Simulation summary

| compound | symmetry | system | functional | remark | magnetic moment [μB per atom] |
|---|---|---|---|---|---|
| Co2RuFeY4 | Pm, No. 6 | (010) plane strained biaxially by -0.75% | r2SCAN | - | 0.37 |
| PtSn2VSe8 | P3m1, No. 156 | [0001] axis strained uniaxially by -1.6% | rVV10 | - | 0.11 |
| Sc3Ag3VSe8 | R-3m | - | HSE06 | - | 0.11 |
| FeMnCr2O6 | C2/c, No. 15 | - | r2SCAN | - | 0.30 |
| V4Pd4AgAu3 | C2 | - | r2SCAN | - | 0.56 |
| Fe6N | P-31m, No. 162 | - | rev-vdW-DF2+SOC | - | 1.64 |
| Al6MnLa | P4/mmm, No. 123 | at the lattice parameters of SrMnAl6 | HSE06 | - | 0.38 |
| Fe5Sn2Si | Cmmm | - | HSE06 | not the ground state | 1.15 |
| Co2Ta | Fd-3m, No. 227 | [111] axis strained uniaxially by -1.5% | PBEsol | - | 0.19 |
| Fe6MoTi5 | Immm, No. 71 | [100] axis strained uniaxially by +3.6% | WC | - | 0.13 |
| double perovskite RuLuBa2O6 | - | Fm-3m starting geometry | r2SCAN | - | 0.30 |
| TiMnCo4 | F-43m | - | PBEsol | - | 1.29 |
| Cu4Ni3Co | Cmm2, No. 35 | - | optB88-vdW | - | 0.29 |
| InAgAu2Co | P3m1, No. 156 | - | OFR2 | - | 0.28 |
| Hf2TiCrN4 | Pmm2 | -0.8% biaxial strain in the (100) plane | PBEsol | doubtful: the k-mesh, or the interpolation on it, may be too coarse | 0.24 |
| NiPd4 | I4/mmm, No. 139 | - | LDA | - | 0.34 |
| Bi5VCa4O13 | Pm, No. 6 | - | PBE+U | - | 0.09 |
| Co4ReY | F-43m, No. 216 | - | r2SCAN+rVV10 | - | 1.36 |
| Ni4PtPd2Mn | P4/mmm, No. 123 | - | rMS-RPBEl | - | 0.98 |
| Sn2Co4CuMn | P4/mmm, No. 123 | (001) plane strained biaxially by +1.5% | HSE06 | doubtful: it relaxed to a cell whose proportions differ from the given one's by over 8% | 1.37 |
| MnCN2 | P6_3/mmc, No. 194 | - | HISS | not the ground state | 1.25 |
| Ni3Co4Fe | Pmm2, No. 25 | - | r2SCAN | - | 1.54 |
| MnTaSe5 | P2_1/m, No. 11 | - | r2SCAN+rVV10 | not the ground state | 0.55 |
| Al2Pt3Co | P4mm, No. 99 | at the lattice parameters of CoNi3Al2 | PBEsol | doubtful | 0.12 |